DFT results

When intermetallic YMg₂Zn₂ [I4/mmm] is calculated with r2SCAN, the spectral width of the indefinite-permittivity range is 0.00 eV and the average interband ε₂ between 800 and 2500 nm is 22.
When Li₂MoBr₆ (lithium molybdenum bromide) [R-3] is calculated with r2SCAN+U+rVV10, the per-atom electron population of the occupied Mo(4d) states is 4.5, the normalized first moment of the occupied Mo 4d projected density of states about the VBM is -3.07 eV, the per-atom electron population of the occupied Br(4p) states is 5.4 and the normalized first moment of the occupied Br 4p projected density of states about the VBM is -1.83 eV.
We ran r2SCAN on Y8AgIn3 [P63mc] and found that its shortest Y–Ag distance is 2.87 angstrom, its shortest Y–In distance is 3.11 angstrom and its Y–Y nearest-neighbor distance is 3.44 angstrom.
We ran r2SCAN on BaIrZn2Sn [P4/mmm] and found that its mean atomic volume is 24.7 Å^3/atom.
When K3Pr2PmSe6 [C2/m] is calculated with r2SCAN+rVV10, the electron effective mass along [010] is 0.47 m_e, the electron effective mass along a is 0.47 m_e and the effective electron mass along c* is 0.71 m_e.
When intermetallic HfCu₄Zn₅ [P4/mmm] is calculated with r2SCAN, the incompressibility is 130 GPa.
We ran r2SCAN+rVV10 on PtSbSe4 [C2/m] and found that its shear modulus is 17.0 GPa, its elastic modulus (E) is 44.7 GPa, its Poisson's coefficient ν is 0.31, its mass density is 7.30 g/cm³, its bulk modulus is 33.7 GPa and its universal anisotropic index is 2.1.
When SrAlSi₅O₂N₇ [P1] is calculated with r2SCAN, the per-atom electron population of the occupied N(2p) states is 4.6 and the normalized first moment of the occupied N 2p projected density of states about the VBM is -3.34 eV.
We ran r2SCAN+rVV10 on La₈P₃Te₄Se [R-3m] and found that its Vzz at the P nucleus is -0.33 ×10²¹ V/m², its electric field gradient asymmetry η at the phosphorus nucleus is 0.86, its Vzz at the Se nucleus is 0.40 ×10²¹ V/m² and its electric field gradient asymmetry η at the selenium nucleus is 0.00.
When CaZn2Si2 [P4/nmm] is calculated with r2SCAN, the heat of formation is -0.30 eV/atom.
We ran r2SCAN+U shifted to the HSE06 gap on Bi₆VO₈(PO₄)₂ [C2] and found that its static refractive index n(0) is 2.14, its ε∞ is 4.56, its RI at 589 nm is 2.19, its optical birefringence (λ → ∞) is 0.078, its double refraction for 589 nm light is 0.094 and its reciprocal dispersive power is 29.
When Ni₃S₄ (nickel sulfide) [C2/m] is calculated with r2SCAN, the 3d-projected local density of states at the Fermi level per eV per nickel atom is 0.43 and the 3p-projected local density of states at the Fermi level per eV per sulfur atom is 0.49.
We ran r2SCAN on LaIrGeSi₂ [I4mm] and found that its Vzz at the La nucleus is 0.71 ×10²¹ V/m², its electric field gradient asymmetry η at the lanthanum nucleus is 0.00, its modulus of the lanthanum nuclear quadrupole coupling e²Qq/h is 3.54 MHz, its highest La NQR frequency is 0.758 MHz, its Vzz at the Ge nucleus is -8.14 ×10²¹ V/m² and its electric field gradient asymmetry η at the germanium nucleus is 0.00.
When Y3NiGa3Sn2 [P-62m] is calculated with r2SCAN, the R at λ = 450 nm is 52 %, the R at λ = 550 nm is 53 %, the R at λ = 633 nm is 53 % and the R at λ = 650 nm is 52 %.
We ran r2SCAN on YIr₆Ge₃Si [P-6m2] and found that its ρλ along the worst axis is 28.7 ×10⁻¹⁶ Ω m².
We ran r2SCAN+rVV10 on C6H5F3N2OS [Pnma] and found that its per-atom electron population of the occupied C(2p) states is 2.3, its normalized first moment of the occupied C 2p projected density of states about the VBM is -6.27 eV, its per-atom electron population of the occupied H(1s) states is 0.6, its normalized first moment of the occupied H 1s projected density of states about the VBM is -6.07 eV, its per-atom electron population of the occupied O(2p) states is 4.7 and its normalized first moment of the occupied O 2p projected density of states about the VBM is -3.57 eV.